Calculated properties

With r2SCAN, we obtain for NiSiAsP$_2$ (Cm, monoclinic) a heat of formation of -0.23 eV per atom.